DFT results

[PBE0-D3(BJ)//ωB97X-D3(BJ)] the gas-phase dissociative electron attachment e⁻ + IrOCl4 → IrOCl3 + Cl⁻ (remark: not checked against measurements): thermochemical threshold energy at 0 K = -2.01 eV
[PBE0-D3(BJ)//ωB97X-D3(BJ)] the gas-phase ion-pair formation e⁻ + MePO3H2 → PO(OH)2⁻ + CH3⁺ + e⁻, parent molecule: methylphosphonic acid (remark: not checked against measurements): thermochemical threshold energy at 0 K = 11.63 eV
[PBE0-D3(BJ)//ωB97X-D3(BJ)] gas-phase ion-pair formation e⁻ + Ga(SiMe3)Cl2 → GaCl2⁻ + SiMe3⁺ + e⁻ (remark: not checked against measurements): thermochemical threshold energy at 0 K = 6.32 eV
[CCSD(T)//ωB97X-D3(BJ)] the gas-phase dissociative electron attachment e⁻ + SiBr4 → SiBr3⁻ + Br (remark: not checked against measurements): thermochemical threshold energy at 0 K = 0.62 eV
[PBE0-D3(BJ)//ωB97X-D3(BJ)] dissociative electron attachment to gas-phase HfCl3(NH2) forming NH2⁻ and HfCl3 (remark: not checked against measurements): thermochemical threshold energy at 0 K = 4.00 eV
[r2SCAN-D4//ωB97X-D3(BJ)] I⁺ fragment ion production via e⁻ + GaI3 → GaI2 + I⁺ + 2e⁻ in the gas phase (remark: not checked against measurements): thermochemical threshold energy at 0 K = 13.11 eV
[PBE0-D3(BJ)//ωB97X-D3(BJ)] BH⁻ formation from gaseous BH(CO) by electron-induced dipolar dissociation with loss of CO⁺ (remark: not checked against measurements): thermochemical threshold energy at 0 K = 16.19 eV
[ωB97M-V//ωB97X-D3(BJ)] gas-phase ion-pair formation e⁻ + C6H5F → Ph⁺ + F⁻ + e⁻, parent molecule: fluorobenzene (remark: not checked against measurements): thermochemical threshold energy at 0 K = 10.26 eV
[PBE0-D3(BJ)//ωB97X-D3(BJ)] gas-phase dissociative electron attachment e⁻ + MeCN → CMe⁻ + N, parent molecule: acetonitrile (remark: not checked against measurements): thermochemical threshold energy at 0 K = 8.59 eV
[ωB97M-V//ωB97X-D3(BJ)] F⁺ fragment ion production via e⁻ + CFBr3 → CBr3 + F⁺ + 2e⁻ in the gas phase: thermochemical threshold energy at 0 K = 21.92 eV
[B2GP-PLYP-D3(BJ)//ωB97X-D3(BJ)] the gas-phase dissociative ionization e⁻ + Se(OEt) → Se + OEt⁺ (rearranged) + 2 e⁻ (remark: not checked against measurements): thermochemical threshold energy at 0 K = 8.66 eV
[ωB97M-V//ωB97X-D3(BJ)] gas-phase dissociative electron attachment e⁻ + BaMe2 → BaMe + CH3⁻ (remark: not checked against measurements): thermochemical threshold energy at 0 K = 2.10 eV
[ωB97M-V//ωB97X-D3(BJ)] gas-phase ion-pair formation e⁻ + ScCl2(NHMe) → ScCl2⁻ + NHMe⁺ (rearranged) + e⁻ (remark: not checked against measurements): thermochemical threshold energy at 0 K = 8.42 eV
[ωB97M-V//ωB97X-D3(BJ)] gas-phase negative ion formation via e⁻ + Se(SiH3)Cl → Se(SiH3) + Cl⁻ (remark: not checked against measurements): thermochemical threshold energy at 0 K = -1.06 eV
[PBE0-D3(BJ)//ωB97X-D3(BJ)] gas-phase dissociative ionization e⁻ + NMe2Pr → (CH3)2NCH2CH2⁺ (rearranged) + CH3 + 2 e⁻, parent molecule: N,N-dimethylpropylamine: thermochemical threshold energy at 0 K = 8.39 eV
[r2SCAN-D4//ωB97X-D3(BJ)] dissociative electron attachment to gas-phase C2H5Cl forming CH3⁻ and CH2Cl, parent molecule: chloroethane (remark: not checked against measurements): thermochemical threshold energy at 0 K = 3.53 eV
[ωB97M-V//ωB97X-D3(BJ)] electron-impact fragmentation of Rh(PF3)4 gas into the positive ion Rh(PF3)3⁺ and the negative ion PF3⁻ (remark: not checked against measurements): thermochemical threshold energy at 0 K = 8.89 eV
[CCSD(T)//ωB97X-D3(BJ)] the gas-phase dissociative ionization e⁻ + CH2ClCH2Cl → CH2ClCHCl + H⁺ + 2 e⁻, parent molecule: 1,2-dichloroethane: thermochemical threshold energy at 0 K = 17.74 eV
[ωB97M-V//ωB97X-D3(BJ)] the gas-phase dissociative electron attachment e⁻ + SiMe3(NHtBu) → SiMe3 + NHtBu⁻ (remark: not checked against measurements): thermochemical threshold energy at 0 K = 3.72 eV
[ωB97M-V//ωB97X-D3(BJ)] dissociative electron attachment to gas-phase CoCl(OH) forming OH⁻ and CoCl (remark: not checked against measurements): thermochemical threshold energy at 0 K = 2.34 eV
[B2GP-PLYP-D3(BJ)//ωB97X-D3(BJ)] the gas-phase dissociative electron attachment e⁻ + MoO2ClBr → MoOClBr + O⁻ (remark: not checked against measurements): thermochemical threshold energy at 0 K = 5.03 eV
[CCSD(T)//ωB97X-D3(BJ)] gas-phase electron-impact dissociative ionization Mo(C6H6) + e⁻ → C6H6⁺ + Mo + 2e⁻ (remark: not checked against measurements; a large triples correction): thermochemical threshold energy at 0 K = 10.54 eV
[ωB97M-V//ωB97X-D3(BJ)] gas-phase dissociative electron attachment e⁻ + AlH2(NHMe) → AlH(NHMe)⁻ + H (remark: not checked against measurements): thermochemical threshold energy at 0 K = 2.64 eV
[B2GP-PLYP-D3(BJ)//ωB97X-D3(BJ)] gas-phase ion-pair dissociation e⁻ + TaHF → TaH⁺ + F⁻ + e⁻ (remark: not checked against measurements; a ground state's spin is unsure): thermochemical threshold energy at 0 K = 10.21 eV
[PBE0-D3(BJ)//ωB97X-D3(BJ)] I⁺ fragment ion production via e⁻ + IrO2I2 → IrO2I + I⁺ + 2e⁻ in the gas phase (remark: not checked against measurements; includes a large, rough spin-orbit shift): thermochemical threshold energy at 0 K = 11.10 eV
[ωB97M-V//ωB97X-D3(BJ)] gas-phase ion-pair formation e⁻ + ZnMe(nBu) → ZnMe⁻ + nBu⁺ (rearranged) + e⁻ (remark: not checked against measurements): thermochemical threshold energy at 0 K = 9.08 eV
[CCSD(T)//ωB97X-D3(BJ)] electron-attachment-induced fragmentation of vapor-phase HfCl2Br into HfClBr⁻ and neutral Cl (remark: not checked against measurements): thermochemical threshold energy at 0 K = 3.71 eV
[CCSD(T)//ωB97X-D3(BJ)] gas-phase dissociative electron attachment e⁻ + 4-MeC6H4NH2 → C6H6N (SMILES Nc1cc[c]cc1) + CH3⁻, parent molecule: 4-methylaniline (remark: not checked against measurements): thermochemical threshold energy at 0 K = 4.36 eV
[r2SCAN-D4//ωB97X-D3(BJ)] gas-phase negative ion formation via e⁻ + COBr → CBr + O⁻ (remark: not checked against measurements): thermochemical threshold energy at 0 K = 6.18 eV
[B2GP-PLYP-D3(BJ)//ωB97X-D3(BJ)] the gas-phase ion-pair formation e⁻ + CClBr3 → CClBr2⁺ + Br⁻ + e⁻ (remark: not checked against measurements): thermochemical threshold energy at 0 K = 6.81 eV
[CCSD(T)//ωB97X-D3(BJ)] gas-phase negative ion formation via e⁻ + GeCl2Br2 → GeCl2Br + Br⁻ (remark: not checked against measurements): thermochemical threshold energy at 0 K = -0.09 eV
[B2GP-PLYP-D3(BJ)//ωB97X-D3(BJ)] gas-phase dissociative electron attachment e⁻ + iPrOH → CH3CH(CH2)OH⁻ + H, parent molecule: isopropanol (remark: not checked against measurements): thermochemical threshold energy at 0 K = 3.69 eV